First-principles data

With LAK on r²SCAN geometries, we obtain for an O atom (bonded to 2 Ga and 2 Zn at 1.86 to 2.15 Å) in InGaZnO4 in the amorphous state (defect-free quenched configuration #1) (remark: such values missed their lab check; a learned potential made the glass) a quadrupole coupling C_Q of ¹⁷O of -3.06 MHz.